Calculated properties

Zr3TiN4 (C2/m), O substituting for N (next to 2 Ti and 4 Zr), 12.5% O by PBEsol -> density of states within about 0.4 eV of the Fermi level 0.363 states/eV per atom
MnSc₃Mg₂S₈ (R3̄m), Bi replacing Mg (BiMg), 1 in 4 by TM -> density of states within about 0.4 eV of the Fermi level 0.135 states/eV per atom, spin polarisation near the Fermi level 97.96 %, net spin moment of the cell 8.998 μB, largest spin moment on one atom 4.206 μB
Nb₂PtS₄Se₂ (C2/m) by HSEsol -> density of states within about 0.4 eV of the Fermi level 0.120 states/eV per atom
phi-In₂Ag, Cd replacing Ag (CdAg), 1 in 8 by r2SCAN+D3(BJ) -> density of states within about 0.4 eV of the Fermi level 0.359 states/eV per atom
ZnHf₂Si (P1̄), Ni replacing Si (NiSi), 1 in 8 by HSE06 -> density of states within about 0.4 eV of the Fermi level 0.492 states/eV per atom
Ta₄Zr₂C₅Si (Pm) by PBEsol -> density of states within about 0.4 eV of the Fermi level 0.306 states/eV per atom
Ir₂ThGe₂ (P4/nmm), neutral missing Th atom (VTh), 40-atom cell by HSE06 -> density of states within about 0.4 eV of the Fermi level 0.351 states/eV per atom
TaHf₂Se₄Te₂ (P3m1), As replacing Te (AsTe) (next to 3 Hf), 1 in 8 by r2SCAN+D3(BJ) -> density of states within about 0.4 eV of the Fermi level 0.319 states/eV per atom
NbHf₃C₄ (Cmmm), neutral missing C atom (VC) (next to 5 Hf and 1 Nb), 32-atom cell by r²SCAN -> density of states within about 0.4 eV of the Fermi level 0.214 states/eV per atom
Pt2AuZn7 (P3m1) by r²SCAN -> density of states within about 0.4 eV of the Fermi level 0.288 states/eV per atom
Ni₇PdGeSi₇ (Pm), neutral missing Si atom (VSi) (site 3 of 7), 32-atom cell by HSE12 -> density of states within about 0.4 eV of the Fermi level 0.201 states/eV per atom
Mn2Fe5Ni7 (P4/mmm), Co substituting for Ni (site 1 of 4), 7.14% Co by SOGGA11 -> density of states within about 0.4 eV of the Fermi level 1.222 states/eV per atom, spin polarisation near the Fermi level -4.73 %, net spin moment of the cell 31.39 μB, largest spin moment on one atom 2.383 μB
Ga₂CoFe₄ (R3̄m) by r²SCAN -> density of states within about 0.4 eV of the Fermi level 0.630 states/eV per atom, spin polarisation near the Fermi level -42.47 %, largest spin moment on one atom 2.713 μB
SnNi₆Y₁₂ (Im3̄) by AM05 -> density of states within about 0.4 eV of the Fermi level 0.866 states/eV per atom
tetragonal AlPt₃ (P4/mbm) by HSE06 -> density of states within about 0.4 eV of the Fermi level 0.411 states/eV per atom
FeHf₄P (P4/mcc), C replacing P (CP), 1 in 4 by r²SCAN -> density of states within about 0.4 eV of the Fermi level 0.809 states/eV per atom
MoV₈Nb₃ (P3m1), Ti replacing Nb (Ti_{Nb}) (next to 4 Nb and 12 V), 1 in 9 by PBEsol -> density of states within about 0.4 eV of the Fermi level 0.930 states/eV per atom
Mo₂W₂Ta (R3̄m), vanadium replacing W, 1 in 14 by r²SCAN -> density of states within about 0.4 eV of the Fermi level 0.429 states/eV per atom
AgNiMg₂ (Fm3̄m), Cu replacing Ag (CuAg), 1 in 8 by PBEsol -> density of states within about 0.4 eV of the Fermi level 0.422 states/eV per atom
SnCoTi₄ (P4/mcc) by PBEsol -> density of states within about 0.4 eV of the Fermi level 1.303 states/eV per atom
Rh₂La₃ (R3̄) by HSE06 -> density of states within about 0.4 eV of the Fermi level 0.646 states/eV per atom
Pd5BiAs (P4/mmm) by PBEsol -> density of states within about 0.4 eV of the Fermi level 0.529 states/eV per atom
Pt₅YAs (P4/mmm), neutral missing Y atom (VY), 28-atom cell by LDA -> density of states within about 0.4 eV of the Fermi level 0.379 states/eV per atom
Hf3CSb (Cmcm), O substituting for C, 1 in 6 by r²SCAN -> density of states within about 0.4 eV of the Fermi level 0.371 states/eV per atom
TiCu₂AgS₄ (I4̄2m), P replacing S (PS), 1 in 16 by HISS -> density of states within about 0.4 eV of the Fermi level 0.329 states/eV per atom
InLa₃O₃ (C2/m), neutral C interstitial (Cᵢ), 28-atom cell by r2SCAN+D3(BJ)-ATM (remark: doubtful) -> density of states within about 0.4 eV of the Fermi level 0.236 states/eV per atom
InAu7Ge2 (I4/mmm), Ni substituting for Au (4-fold site), 7.14% Ni by BLYP -> density of states within about 0.4 eV of the Fermi level 0.426 states/eV per atom
PtPdCu6 (P4/mmm) by HISS -> density of states within about 0.4 eV of the Fermi level 0.217 states/eV per atom
211 MAX phase AlTa₂C, Ca replacing Ta (CaTa), 1 in 16 by r²SCAN -> density of states within about 0.4 eV of the Fermi level 0.282 states/eV per atom
Zr₂HfO (Pnna) by PBEsol -> density of states within about 0.4 eV of the Fermi level 0.577 states/eV per atom
SnZrS₂Te₂ (P3̄m1) by rev-vdW-DF2 -> density of states within about 0.4 eV of the Fermi level 0.536 states/eV per atom
ZnCu₅O₈ (F4̄3m), neutral missing Cu atom (VCu) (4-fold site), 28-atom cell by r²SCAN -> density of states within about 0.4 eV of the Fermi level 0.396 states/eV per atom, spin polarisation near the Fermi level 80.96 %, net spin moment of the cell 13 μB, largest spin moment on one atom 0.936 μB